At the HSE06 on r2SCAN geometries level, an O atom (bonded to 3 In and 1 Zn; 2.14 Å from the defect) at an O vacancy (charge +2; the missing O was bonded to 3 In and 1 Zn; nearest metals In at 2.0 Å, Zn at 2.2 Å, In at 2.4 Å, In at 2.5 Å and In at 3.5 Å) in amorphous In-Zn-O with In:Zn = 1:1 (remark: such values missed their lab check; a learned potential made the glass) shows a nuclear quadrupole coupling constant C_Q of ¹⁷O of -3.54 MHz.

At the r2SCAN+rVV10//rev-vdW-DF2 level, Ru(CH2CHCHCH2)(PhEt) adsorbed on Ru(10-15) precovered with 5.9 O per nm² (1.69 nm² cell, PhEt: ethylbenzene) (remark: the same calculation in rev-vdW-DF2 missed its lab check on clean surfaces; the layer rearranges into a higher form than its reference, and a lower one may exist; the search may have missed a lower arrangement of the layer) shows an adsorption energy, with more negative values meaning stronger binding of -3.31 eV and an adsorption energy penalty vs. the clean surface (positive = weaker binding) of 1.76 eV.

According to PBEsol on rescaled r2SCAN geometries, the Ru-O pair (Ru on Ir's site and O off-centre on a vacant Ir site) in Ir (Fm-3m) (108-site supercell, 4.30 Å apart, on lattice sites 4.72 Å apart, sharing 1 host neighbour, O beside 3 Ir) (remark: the same calculation in r2SCAN missed its lab check on indium's pairs in Cu and Ag; may include binding to the vacancy beside O) has an Eb (positive if bound) of 0.023 eV.

At the transition-state theory on PBEsol with r2SCAN+rVV10's prefactor level, a single W adatom on Mo(211) (remark: the same calculation in r2SCAN+rVV10 missed its lab check on barriers; the adatom is metastable, as it's lower once it enters or rearranges the surface; the prefactor is assumed, and may be tenfold off) shows a Γex per path for adatom exchange with a surface atom at 25 °C of 5.8e-09 s⁻¹, a Γex per path for adatom exchange with a surface atom at 100 °C of 7.7e-05 s⁻¹, a Γex per path for adatom exchange with a surface atom at 250 °C of 3.9 s⁻¹ and a Γex per path for adatom exchange with a surface atom at 400 °C of 1600 s⁻¹.

At the RPBE on r2SCAN geometries level, diffusion of interstitial Rh in TaC (Fm-3m) (remark: not checked against measurements) shows a barrier to long-range 3D migration of 1.63 eV and a solution energy at the highest saddle point, relative to bulk Rh of 9.62 eV.

According to r2SCAN on HSE06 geometries, the P–C complex (P_Si–C_N) in sinoite (Si2N2O) (charge +1, spin 1/2, about C1 symmetry, nucleus: P with 1 O at 1.56 Å, 2 N at 1.63 to 1.65 Å and 1 C at 1.73 Å, part of the defect, 1.73 Å from the atom with the most spin) (remark: the isotropic part lacks core polarization) has an isotropic ³¹P hyperfine coupling constant of -76.8 MHz and a ³¹P anisotropic hyperfine coupling constant b (A∥ = a + 2b) of 3.69 MHz.

According to rev-vdW-DF2, PtI2 adsorbed on Pt(111) has a shortest bond between an Pt atom of the adsorbate and an Pt atom of the surface of 2.60 Å, a nearest surface Pt distance from adsorbate I of 2.67 Å and a r(Pt–I) within the adsorbate of 2.62 Å.

At the rev-vdW-DF2 level, solid Rh(C12H15Si)(cod) (C12H15Si has SMILES C[Si](C)(C)[c-]1ccc2ccccc21) (molecular crystal, space group Pbca, 8 formula units per primitive cell, hypothetical packing copied from the Co analogue) shows a ρ_calc of 1.499 g/cc, a minimum cell length of 6.579 Å, an intermediate lattice parameter of 17.365 Å and a maximum lattice parameter, max(a, b, c) of 30.901 Å.

According to r2SCAN+rVV10, a surface N atom (bonded to 3 Ga; accepting an H bond from N; 1.6 Å below the adsorbate-free surface's top heavy atom) beside reacted Hf(NMe2)4 (turned into C8H25HfN4 (with H from the slab, on F)) on GaN(10-10), with one F on each top Ga and one H on each top N (θ = 1.01 nm⁻²) (remark: other products may be lower) has a r(N-Ga) of 1.87 Å and a r(H···A) as hydrogen-bond acceptor from N–H of 2.06 Å.

According to rev-vdW-DF2, an ordered monolayer of the carboxylic acid C19H38O2 (R-COOH → RCOO* + ½ H2, R = octadecyl) on (111) face of bare palladium (molecular coverage 4.36 nm⁻², 2 per periodic cell) (remark: this kind of calculation missed its lab check; r2SCAN+rVV10's magnetism here may be an artefact; such changes were mostly too negative) has a ΔΦ of -1.21 eV.

At the r2SCAN level, the Ta interstitial (Ta_i) in sapphire (Al2O3) (spin state with total moment 1 μB for defect charge 0 and 2 μB for defect charge -1, metastable form of the defect at charge 0) (remark: one charge is never the lowest (negative U); the spin is unsure) shows a configuration coordinate displacement ΔQ for the 0/-1 transition of 5.79 amu^½ Å and a max. atomic displacement, 0/-1 of 0.80 Å.

At the r2SCAN level, a Zn atom (bonded to 4 O; 3.51 Å from the defect) at an O vacancy (charge 0; the missing O was bonded to 1 Ga and 2 Zn; nearest metals Zn at 1.6 Å, Ga at 1.6 Å, Zn at 2.1 Å, Zn at 3.3 Å and Ga at 3.3 Å) in In-Ga-Zn oxide (amorphous, 1:1:2 metal atomic ratio) (remark: such values missed their lab check; a learned potential made the glass; includes a lasting rearrangement of the glass) shows a C_Q(⁶⁷Zn) of -15.1 MHz and an asymmetry parameter of the nuclear quadrupole interaction of 0.42.

According to r2SCAN+rVV10, a neutral S atom on C's site in H-terminated diamond(111) (0.88 nm² surface cell) (remark: a carrier lies partly on the slab's underside; includes a rearrangement of the surface) has an avg. S-host bond length (S in atomic layer 2) of 1.77 Å.

According to r2SCAN+rVV10, a top Ga atom (originally bonded to 3 F and 2 O) carrying 3 tfac (the surface has 3 F fewer; tfac = trifluoroacetylacetonate) on fluorinated (010)-oriented beta-phase Ga2O3, fluorine areal density 11.6×10¹⁴ cm⁻² (1.37 nm² surface cell) (remark: a state may be metastable; crowded by its periodic images; the surface is metastable, as it has a lower form) has an atomic charge of Ga from Bader analysis of 2.11 e, a total net charge on the ligands (Bader) of -1.73 e, a Δz(Ga), outward positive of 3.07 Å, a minimum Ga-surface bond length of 1.93 Å and a number of remaining Ga–surface bonds of 1.

At the r2SCAN molecular dynamics level, one impact of a neutral 15 eV Ar atom on reconstructed, unterminated β-Si3N4(0001) slab (normal incidence, impact parameters 1.78 Å to N (0.8 Å deep) and 0.46 Å to Si (1.9 Å deep), slab at 0 K, depth measured from the topmost host atom, positive inward) (remark: one trajectory, not a mean) shows a depth coordinate of the projectile at time 1.3 fs of -2.14 Å, a depth coordinate of the projectile at time 8.9 fs of -1.49 Å, a depth coordinate of the projectile at time 16.7 fs of -0.84 Å, a depth coordinate of the projectile at time 24.9 fs of -0.20 Å, a depth coordinate of the projectile at time 35.3 fs of 0.39 Å and a depth coordinate of the projectile at time 37.8 fs of 0.46 Å.

According to RPBE, lattice diffusion of Cl in Cu (remark: the same calculation in r2SCAN missed its lab check) has a Q = E_f + Em (E_f = 0 if no defect must form) of 1.24 eV.

According to r2SCAN+rVV10, the reaction Mg* + F* + CH4(g) → Mg(CH3)* + HF(g) at a top Mg atom (originally bonded to 3 O and 3 F) on fluorinated MgO(111), with 13.1 F per nm² (1.22 nm² surface cell) (remark: not checked against measurements) has a ΔE_rxn for the ligand-uptake step of 3.18 eV.

According to r2SCAN, Zn_Cu in a-Cu50Zr50 (arithmetic mean over sites) (remark: not checked against measurements; a learned potential made the glass) has a ΔE_sub, reference: bulk Zn, bulk Cu of -0.15 eV.

According to TASK, a Si vacancy near the interface of SiO2 on 4H-SiC(11-20) (6.8 Å into the 4H-SiC from interface 1, at a site bonded to 4 C) (remark: one site in one model; one charge is only metastable; the same calculation in HSE06 missed its lab check) has a position of the -3/-4 charge transition level relative to the valence-band maximum of 4H-SiC of 2.98 eV.

According to r2SCAN+rVV10, Hf0.5Zr0.5O2 in the monoclinic P21/c phase, anion-doped with Se on 1.56% of anion sites (stress-free, Hf16Zr16O63Se SQS supercell, one configuration) has a mean Born dynamical charge of Hf of 5.17 e, a mean Born dynamical charge of Zr of 5.29 e, a mean Born dynamical charge of O of -2.63 e and a mean Born dynamical charge of Se of -1.71 e.

According to HSE06 on r2SCAN+rVV10 geometries, Gd-doped monoclinic Hf0.75Zr0.25O2 (P21/c) with Gd on 12.5% of cation sites and charge-compensating vacancies on 3.12% of O sites (stress-free, Hf21Zr7Gd4O62 SQS supercell, one configuration) (remark: not checked against measurements; 4f levels left out) has a highest occupied electronic level measured from that of the polar Pca2_1 structure, with energies lined up at the anions of -0.02 eV and a ΔEC relative to the polar Pca21 phase (aligned at the anions) of -0.21 eV.

At the rev-vdW-DF2 level, the elementary step RhCl(PF3)2* → RhCl(PF3)* + PF3* on Rh(111) at an O precoverage of 10.2 nm⁻² (surface cell area 1.57 nm²) (remark: this method missed its lab check on clean surfaces' barriers; the barrier may be too high, as the path starts above the reactants' lowest state) shows an intrinsic activation energy of the surface step, from the adsorbed reactant of 1.21 eV, an ETS − E(gas-phase reactant) of -1.10 eV and a TS energy shift, covered minus clean surface, gas-referenced of 2.10 eV.

At the r2SCAN+rVV10 level, the reaction SnBr3* + F* + HBr(g) → SnBr4* + HF(g) at a top Sn atom (originally bonded to 6 F) on SnF4(001) (1.65 nm² cell) (remark: not checked against measurements; a state may be metastable) shows a ΔE_rxn for the ligand-uptake step of 0.06 eV.

According to HSE06 on r2SCAN geometries, Be-doped InAlP2 (P-4m2, 6.25% of Al sites substituted, 6.8×10²⁰ cm⁻³) (ordered alloy, periodically repeated neutral dopants, lattice constants fixed at the undoped r2SCAN values, no SOC) (remark: not checked against measurements) has a dopant scattering strength for holes 0.19 eV from the band edge at scattering vector 0.55 Å⁻¹, as rms matrix element times cell volume of 25 eV Å³.